DFT results

According to PET-MAD-S 1.6 (machine-learned potential), AlAuCaMg(001) (C2/m, No. 12) (7.6 Å thick) has a specific surface energy of 1.00 J/m2.

According to HSE, CP2Sc4(010) (Pbam, No. 55) (5.2 Å thick) has a D(E) averaged from about 0.2 eV below to about 0.2 eV above E_F of 0.773 states/eV per atom.

At the GGA-PBEsol level, substitutional chromium on the vanadium site (Cr_V) in TeV3 (Pm-3n, No. 223) (substituted fraction x = 1/24) shows a D(E) averaged from about 0.4 eV below to about 0.4 eV above E_F of 0.666 states/eV per atom.

At the HSE level, AuIn2La3Mg3(10-10) (P-62m, No. 189) (13.3 Å thick) (remark: doubtful: it includes the strain energy of another functional's geometry) shows a specific surface energy of 1.07 J/m2.

According to rev-vdW-DF2, Au2N4SeTe (P1, No. 1) (remark: doubtful) has a CBM effective mass of 0.80 m_0.

According to BEEF-vdW, GaN2PZr4 (P-6m2, No. 187) has a computed energy band gap of 0.00 eV.

At the HSE12 level, CKNSe(010) (P21/c, No. 14) (11.2 Å thick) shows a computed energy band gap of 4.92 eV.

At the GAM level, Au3BiIn2 (Cmcm, No. 63) (remark: doubtful: it includes the strain energy of another functional's geometry) shows an E_form of 0.10 eV atom⁻¹.

According to BLYP, Ca substituting for Ba in BaTiBi3 (P63/mmc) (1 in 6) (remark: doubtful: it includes the strain energy of another functional's geometry) has a substitution energy of 1.20 eV.

According to HSE, a (100) surface slab of Al2Co2Ti (about 11 Å thick, with germanium in place of the outermost aluminum) has a computed energy band gap of 0.00 eV.

According to HSE, NbTa6(10-11) (R-3, No. 148) (8.2 Å thick) has a computed energy band gap of 0.00 eV.

At the HSE level, Bi10Ge3Se2Te21 (P3, No. 143) (near pair) (remark: doubtful: it includes the strain energy of another functional's geometry) shows a binding energy E_b of the defect pair (negative for attraction) of -0.346 eV.

According to DFT-LDA, AuCa2Cu (Cmmm, No. 65) has a D(E) averaged from about 0.4 eV below to about 0.4 eV above E_F of 0.615 states/eV per atom.

At the rev-vdW-DF2 level, AgPd4(110) (Immm, No. 71) (9.0 Å thick) shows a D(E) averaged from about 0.2 eV below to about 0.2 eV above E_F of 1.835 states/eV per atom.

At the HSE level, AlAu2Ca(100) (Pnma, No. 62) (7.5 Å thick) (remark: doubtful: it includes the strain energy of another functional's geometry) shows a specific surface energy of 1.15 J/m2.

At the HSE level, substitutional iodine on the selenium site (I_Se) in kesterite Cu2Se4SnZn (I-4, No. 82) (substituted fraction x = 1/20) shows a computed largest spacing between adjacent energy levels near the Fermi level of 0.535 eV and a computed energy gap between occupied and unoccupied states of 0.000 eV. In experiments on undoped Cu2Se4SnZn (tetragonal, I-4), the band gap is 1.0 eV.

At the TM level, a sheet of Ti2Sn3S6Se4 (C2/m) (1 layer) (remark: doubtful: it includes the strain energy of another functional's geometry) shows an E_form of -0.73 eV atom⁻¹.

At the DFT-LDA level, GaIn2N4Sc(010) (Cm, No. 8) (8.0 Å thick) shows a work function of 4.68 eV.

According to r²SCAN, substitutional oxygen on the phosphorus site (O_P) (site 2 of 3) in Al5AsP3Sb (R3m, No. 160) (substituted fraction x = 1/12) has a maximum spin magnetic moment on a single atom of 0.173 μB.

At the GGA-PBEsol level, a neutral indium vacancy (V_In) in AuInMg (P-62m, No. 189) (27 atoms/cell) shows a D(E) averaged from about 0.4 eV below to about 0.4 eV above E_F of 0.320 states/eV per atom.

At the r²SCAN level, substitutional arsenic on the oxygen site (As_O) (site 2 of 2) in Ag3BiCd2O6 (C2/m, No. 12) (substituted fraction x = 1/18) (remark: doubtful: the average over energy may be far from the value at the Fermi level itself, and can even change the other way) shows a D(E) averaged from about 0.4 eV below to about 0.4 eV above E_F of 0.151 states/eV per atom.

At the r2SCAN+rVV10 level, a neutral Ta-on-Nb antisite in TaNbRu4Co2 (P4/mmm) (32-atom cell) shows a D(E) averaged from about 0.4 eV below to about 0.4 eV above E_F of 1.004 states/eV per atom.

At the r2SCAN+D3(BJ) level, NbO4Rh(001) (P2/c, No. 13) (12.8 Å thick) shows a conduction band minimum below the vacuum level of 5.53 eV.

At the GGA-PBEsol level, GePd5RuSi2(110) (Amm2, No. 38) (6.9 Å thick) shows a computed energy band gap of 0.00 eV.